Simulation summary

the palladium sulfide PdS (No. 123) was studied in r2SCAN+rVV10, where its crystallographic density D_x equals 4.87 g/cm^3, its E_hull (compound itself excluded from the hull) equals 367 meV per atom, its E_coh per atom equals 3.86 eV atom⁻¹ and its N(E_F) equals 0.57 per eV per atom. As measured, PdS (B34, P42/m) has a density of 6.6 g/cm³. As measured, PdS (P42/m) has a cohesive energy of 3.8 eV per atom.

Within r2SCAN+rVV10, the potassium copper vanadium selenide K₂CuVSe₄ (No. 70) is found to have a crystallographic density D_x of 3.95 g/cm^3, an E_hull (compound itself excluded from the hull) of -17 meV per atom and an E_coh per atom of 3.76 eV atom⁻¹.

Within r²SCAN, the Lu-Ta-Os compound LuTaOs₂ (No. 225) (nonmagnetic calculation) is found to have a crystallographic density D_x of 18.11 g/cm^3, an E_coh per atom of 7.56 eV atom⁻¹ and a N(E_F) of 0.11 per eV per atom.

Dion–Jacobson layered perovskite CsLaNb₂O₇ was studied in r²SCAN, where its crystallographic density D_x equals 5.47 g/cm^3, its E_hull (compound itself excluded from the hull) equals 10 meV per atom and its E_coh per atom equals 6.50 eV atom⁻¹.